Computed values

| compound | system | functional | remark | ¹⁷O NMR quadrupolar coupling parameter C_Q [MHz] |
|---|---|---|---|---|
| glassy InGaZnO₄ | O atom (bonded to 2 In, 1 Ga and 1 Zn; 3.06 Å from the defect) at an O vacancy (charge +2; the missing O was bonded to 1 In, 1 Ga and 1 Zn; nearest metals In at 2.2 Å, Ga at 2.4 Å, Zn at 2.7 Å, Zn at 2.8 Å and In at 3.2 Å) | HSE06 on r²SCAN geometries | such values missed their lab check; a learned potential made the glass | 3.32 |